HSE12s run on ordered Sr2Zn0.5Cd0.5Ge2OS6 [P-4] finished: computed smallest direct gap = 3.832 eV